[r2SCAN] scheelite-type lutetium vanadate, (101) surface plane, outermost layer Lu, subsurface O: surface energy = 1.14 J m⁻²
[r²SCAN+U] Ag2ZnMnO4 in P2/m, (11-1) surface plane, outermost layer O, subsurface O and Ag2ZnMn: surface energy = 0.81 J m⁻²
[r2SCAN] ScRuPdGa in F-43m, (100) surface, ending in half a plane of RuPd over ScGa: surface energy = 1.96 J m⁻²
[r2SCAN] Sm3Ir in Pnma, (100) surface, ending in 2 Sm over Ir: surface energy = 1.08 J m⁻²
[r2SCAN] pyrite-type ruthenium disulphide in Pa-3, (110) surface plane, outermost layer S, subsurface Ru2S2: surface energy = 1.65 J m⁻²
[r2SCAN] YScGeO5 in C2/c, (11-2) surface plane, outermost layer O, subsurface O and O: surface energy = 0.78 J m⁻²
[r2SCAN] YRuSi in Pnma, (100) surface plane, outermost layer Si, subsurface Ru: surface energy = 1.87 J m⁻²
[r2SCAN] reidite (zirconium orthosilicate) in I41/a, (110) surface plane, outermost layer 2 O, subsurface ZrSi: surface energy = 1.48 J m⁻²
[r²SCAN+U] Ni2Ge3O8 in C2/m, (001) surface plane, outermost layer a half-occupied layer of Ge, subsurface O: surface energy = 0.56 J m⁻²
[r2SCAN] Mg2Ni3Ga in R-3m, (10-11) surface, ending in half a plane of Ni over Mg: surface energy = 1.76 J m⁻²
[r²SCAN+rVV10] VOF3 in P21/c, (010) surface, ending in O over F and F: surface energy = 0.21 J m⁻²
[r²SCAN+U] Ba3Ta2VO9 in P-3m1, (0001) surface plane, outermost layer a half-occupied layer of V, subsurface Ba: surface energy = 1.32 J m⁻²